Calculated properties

Formula  Symmetry  System  Functional  Remark  Result
tetragonal ordered Hf0.5Zr1.5P  I4mm  -  PET-OMAD-S (machine-learned potential)  -  wavenumber of the lowest-lying optical phonon at the Brillouin zone centre (negative if imaginary) 101.3 cm^-1
Heusler NbRu2Al  -  under uniaxial strain of -0.8% in the [001] direction  PBEsol  -  wavenumber of the lowest-lying optical phonon at the Brillouin zone centre (negative if imaginary) 203.4 cm^-1
monoclinic Ba2ScZrO6 (barium scandium zirconium oxide)  C2/m  in the Ba2YZrO6 lattice  MACE-MPA-0 (machine-learned potential)  -  wavenumber of the lowest-lying optical phonon at the Brillouin zone centre (negative if imaginary) 28.55 cm^-1
orthorhombic intermetallic CaZn  Cmcm  -  MACE-MPA-0 (machine-learned potential)  -  wavenumber of the lowest-lying optical phonon at the Brillouin zone centre (negative if imaginary) 99.83 cm^-1
B2NP  P-4m2  at 4 GPa  PBEsol  -  wavenumber of the lowest-lying optical phonon at the Brillouin zone centre (negative if imaginary) 255.9 cm^-1; κl,avg (300 K) 114.4 W m-1 K-1; lattice thermal conductivity κ⊥ (normal to c) at 300 K 124.5 W m-1 K-1; c-axis lattice thermal conductivity at 300 K 94.22 W m-1 K-1; directionally averaged lattice thermal conductivity at 300 K without isotope scattering 121.7 W m-1 K-1
cubic copper(I) tetracyanoborate (CuBC4N4)  P-43m  -4.5% strain along the [001] axis, no transverse cell relaxation  MACE-MPA-0 (machine-learned potential)  -  wavenumber of the lowest-lying optical phonon at the Brillouin zone centre (negative if imaginary) 71.01 cm^-1
rhombohedral In4GaAsBi4  R3m  -  PET-OMat-S (machine-learned potential)  metallic, and in good metals electrons carry most of the heat; the lattice part leaves out scattering by electrons, so may be too high  wavenumber of the lowest-lying optical phonon at the Brillouin zone centre (negative if imaginary) 13.72 cm^-1; κl,avg (300 K) 2.539 W m-1 K-1; lattice thermal conductivity κ⊥ (normal to c) at 300 K 2.795 W m-1 K-1; c-axis lattice thermal conductivity at 300 K 2.028 W m-1 K-1; directionally averaged lattice thermal conductivity at 300 K without isotope scattering 2.542 W m-1 K-1
cubic CSe  P213  -  r²SCAN+rVV10  -  wavenumber of the lowest-lying optical phonon at the Brillouin zone centre (negative if imaginary) 29.84 cm^-1
B20 cobalt monosilicide  -  under uniaxial strain of -1.5% in the [111] direction  r2SCAN  -  wavenumber of the lowest-lying optical phonon at the Brillouin zone centre (negative if imaginary) 208.6 cm^-1
LiFeF6  P312  on the lattice of LiRuF6  HSE06  -  wavenumber of the lowest-lying optical phonon at the Brillouin zone centre (negative if imaginary) -49.62 cm^-1
orthorhombic ordered Cd0.5Mg0.5S  Pmn21  -  r²SCAN+D3(BJ)  -  wavenumber of the lowest-lying optical phonon at the Brillouin zone centre (negative if imaginary) 48.95 cm^-1; mean high-frequency relative permittivity 4.517; direction-averaged n(0) 2.125
trigonal AlB3P2As2  P3m1  -  HSE06  -  wavenumber of the lowest-lying optical phonon at the Brillouin zone centre (negative if imaginary) 72.28 cm^-1
rhombohedral intermetallic Co2NiAl2  R3m  -  PET-OMat-S (machine-learned potential)  -  wavenumber of the lowest-lying optical phonon at the Brillouin zone centre (negative if imaginary) 175.9 cm^-1
Ti2NbV2Fe  C2/m  -4.5% biaxial strain in the (100) plane, other dimensions held  r2SCAN  -  wavenumber of the lowest-lying optical phonon at the Brillouin zone centre (negative if imaginary) 135.7 cm^-1
rhombohedral Hf2ZnN (hafnium zinc nitride)  R-3m  (0001) biaxial strain, ε∥ = +2.4%, ε⊥ = 0  r2SCAN  -  wavenumber of the lowest-lying optical phonon at the Brillouin zone centre (negative if imaginary) 108.6 cm^-1
tetragonal BeCdSi2As4  I-4  under uniaxial strain of -2.25% in the [001] direction  PET-OMAD-S (machine-learned potential)  -  wavenumber of the lowest-lying optical phonon at the Brillouin zone centre (negative if imaginary) 70.43 cm^-1
monoclinic Cd2HgZnSe4 (cadmium mercury zinc selenide)  Cm  (001) biaxial strain, ε∥ = +1.6%, ε⊥ = 0  PET-OMat-S (machine-learned potential)  -  wavenumber of the lowest-lying optical phonon at the Brillouin zone centre (negative if imaginary) 28.44 cm^-1
trigonal ordered In0.25Al0.75As  P3m1  -  SOGGA  -  wavenumber of the lowest-lying optical phonon at the Brillouin zone centre (negative if imaginary) 39.61 cm^-1
hexagonal intermetallic TaAuZn4  P6/mmm  -  PBEsol  -  wavenumber of the lowest-lying optical phonon at the Brillouin zone centre (negative if imaginary) 60.96 cm^-1; phonon contribution to the basal-plane electrical resistivity at 300 K 31.37 uOhm cm; c-axis resistivity due to electron-phonon scattering at 300 K 17.04 uOhm cm; electron-phonon coupling constant λ 0.462; electronic mean free path ℓ at 300 K 5.628 nm
Cs3Li3P2  R-3m  -  r²SCAN+D3(BJ)-ATM  -  wavenumber of the lowest-lying optical phonon at the Brillouin zone centre (negative if imaginary) 37.47 cm^-1; mean high-frequency relative permittivity 5.170; direction-averaged n(0) 2.274
Sn2S2SeTe  P3m1  -0.5% uniaxial strain along [1-100]  rVV10  -  wavenumber of the lowest-lying optical phonon at the Brillouin zone centre (negative if imaginary) 24.29 cm^-1
tetragonal intermetallic Ta8CuRuRh2  I4/mmm  in the Zr8CuRuRh2 lattice  r2SCAN  -  wavenumber of the lowest-lying optical phonon at the Brillouin zone centre (negative if imaginary) -143.4 cm^-1
tetragonal Ti2PtPdCu2Al2  P-4m2  -  PBEsol  -  wavenumber of the lowest-lying optical phonon at the Brillouin zone centre (negative if imaginary) 47.95 cm^-1; phonon contribution to the basal-plane electrical resistivity at 300 K 84.52 uOhm cm; c-axis resistivity due to electron-phonon scattering at 300 K 96.14 uOhm cm; electron-phonon coupling constant λ 0.453; electronic mean free path ℓ at 300 K 2.873 nm
HfSiC2  P63mc  -  r2SCAN  -  wavenumber of the lowest-lying optical phonon at the Brillouin zone centre (negative if imaginary) 51.27 cm^-1
Cd2Zn2SSe3  P3m1  -  r2SCAN  -  wavenumber of the lowest-lying optical phonon at the Brillouin zone centre (negative if imaginary) 29.04 cm^-1
cubic intermetallic RuRhCdSn  F-43m  in the RuRhZnSn lattice  HISS  -  wavenumber of the lowest-lying optical phonon at the Brillouin zone centre (negative if imaginary) 210.8 cm^-1
Ti2SnN  R-3m  -  r2SCAN  -  wavenumber of the lowest-lying optical phonon at the Brillouin zone centre (negative if imaginary) 100.6 cm^-1
orthorhombic HfMoC (hafnium molybdenum carbide)  Fmmm  -  PET-OMat-S (machine-learned potential)  -  wavenumber of the lowest-lying optical phonon at the Brillouin zone centre (negative if imaginary) 93.56 cm^-1
orthorhombic ordered In0.2Al0.8N  Imm2  -1% (001) biaxial strain  r2SCAN  -  wavenumber of the lowest-lying optical phonon at the Brillouin zone centre (negative if imaginary) 123.0 cm^-1; κl,avg (300 K) 87.41 W m-1 K-1; directionally averaged lattice thermal conductivity at 300 K without isotope scattering 87.75 W m-1 K-1
tetragonal BaCu2S2 (barium copper sulfide)  I41/amd  -2% (001) biaxial strain  r2SCAN  -  wavenumber of the lowest-lying optical phonon at the Brillouin zone centre (negative if imaginary) 27.82 cm^-1; mean high-frequency relative permittivity 5.498; direction-averaged n(0) 2.345
tetragonal intermetallic ZrPtCoZn  I-4m2  -  PET-OMat-S (machine-learned potential)  -  wavenumber of the lowest-lying optical phonon at the Brillouin zone centre (negative if imaginary) 129.8 cm^-1
KLaSrF6  P3  -  r2SCAN  doubtful  wavenumber of the lowest-lying optical phonon at the Brillouin zone centre (negative if imaginary) 33.34 cm^-1; mean high-frequency relative permittivity 2.358; direction-averaged n(0) 1.536; extraordinary minus ordinary refractive index 0.021